r2SCAN + Landauer transport gives Mn at the Σ9 (114)[1-10] symmetric tilt grain boundary in fcc Rh (substituting for Rh, 3.26 solute atoms per nm²) (remark: this method missed its lab check on pure metals' clean boundaries; what a magnetic solute adds depends strongly on the functional; may not be converged) a change in specific resistance relative to the clean grain boundary of 0.163 fΩ m², an area-specific resistance of 0.572 fΩ m², a 1 − T̄ (T̄ = mean electron transmission probability) of 57.5 % and a Landauer G/A of 1.006 ×10¹⁵ S/m².

LAK + Landauer transport predicts that the Si-decorated Σ13(510)/[001] STGB in bcc-W (interstitial solute, N/A = 3.91 nm⁻²) (remark: the same calculation in r2SCAN missed its lab check on pure metals' clean boundaries; may not be converged) has a change in specific resistance relative to the clean grain boundary of 0.606 fΩ m², an area-specific resistance of 1.46 fΩ m², a 1 − T̄ (T̄ = mean electron transmission probability) of 53.2 % and a Landauer G/A of 0.3638 ×10¹⁵ S/m².

r2SCAN + Landauer transport gives Sn at the Σ9 (221)[1-10] symmetric tilt boundary in body-centred cubic Mo (dopant on Mo site, 3.36 dopant atoms/nm²) (remark: this method missed its lab check on pure metals' clean boundaries; may not be converged) a change in specific resistance relative to the clean grain boundary of 0.217 fΩ m², an area-specific resistance of 1.11 fΩ m², a 1 − T̄ (T̄ = mean electron transmission probability) of 57.1 % and a Landauer G/A of 0.5141 ×10¹⁵ S/m².

PBEsol + Landauer transport gives Mg at the (11-21)[1-100] symmetric tilt boundary in hexagonal close-packed Ru (dopant on Ru site, 2.39 dopant atoms/nm²) (remark: the same calculation in r2SCAN missed its lab check on pure metals' clean boundaries; may not be converged) a change in specific resistance relative to the clean grain boundary of 0.185 fΩ m², an area-specific resistance of 0.583 fΩ m², a 1 − T̄ (T̄ = mean electron transmission probability) of 47.6 % and a Landauer G/A of 0.8171 ×10¹⁵ S/m².

PBEsol + Landauer transport predicts that silver on the Al sublattice at the Σ3 (111)[1-10] symmetric tilt grain boundary in NiAl with the CsCl structure (boundary loaded with 3.52 solute atoms per nm²) (remark: the same calculation in r2SCAN missed its lab check on pure metals' clean boundaries; may not be converged) has a change in specific resistance relative to the clean grain boundary of 0.126 fΩ m², an area-specific resistance of 0.805 fΩ m², a 1 − T̄ (T̄ = mean electron transmission probability) of 46.6 % and a Landauer G/A of 0.5787 ×10¹⁵ S/m².

r2SCAN + Landauer transport predicts that Mo at the Σ9 (114)[1-10] symmetric tilt grain boundary in fcc Ir (dopant on Ir site, 0.8 dopant atoms/nm²) (remark: this method missed its lab check on pure metals' clean boundaries; a lower structure may exist; may not be converged) has a change in specific resistance relative to the clean grain boundary of 0.041 fΩ m², an area-specific resistance of 0.591 fΩ m², a 1 − T̄ (T̄ = mean electron transmission probability) of 54.7 % and a Landauer G/A of 0.9253 ×10¹⁵ S/m².

r2SCAN + Landauer transport gives Mn at the Σ3 (112)[1-10] symmetric tilt grain boundary in fcc Cu (substituting for Cu, 1.6 solute atoms per nm²) (remark: this method missed its lab check on pure metals' clean boundaries; the functionals differ widely on the added resistance; what a magnetic solute adds depends strongly on the functional; may not be converged) a change in specific resistance relative to the clean grain boundary of 0.041 fΩ m², an area-specific resistance of 0.146 fΩ m², a 1 − T̄ (T̄ = mean electron transmission probability) of 14.2 % and a Landauer G/A of 0.9674 ×10¹⁵ S/m².

LAK + Landauer transport predicts that Ru_Al substitutional defect at the θ-CuAl2 (211) twin interface (boundary loaded with 2.71 solute atoms per nm²) (remark: the same calculation in r2SCAN missed its lab check on pure metals' clean boundaries; may include another fault beside the boundary; may not be converged) has a change in specific resistance relative to the clean grain boundary of 0.459 fΩ m², an area-specific resistance of 1.41 fΩ m², a 1 − T̄ (T̄ = mean electron transmission probability) of 56.8 % and a Landauer G/A of 0.4034 ×10¹⁵ S/m².

PBEsol + Landauer transport predicts that magnesium on the Al sublattice at the Σ3 (111)[1-10] symmetric tilt grain boundary in RuAl with the CsCl structure (boundary loaded with 3.24 solute atoms per nm²) (remark: the same calculation in r2SCAN missed its lab check on pure metals' clean boundaries; may not be converged) has a change in specific resistance relative to the clean grain boundary of -0.23 fΩ m², an area-specific resistance of 1.27 fΩ m², a 1 − T̄ (T̄ = mean electron transmission probability) of 63.8 % and a Landauer G/A of 0.5022 ×10¹⁵ S/m².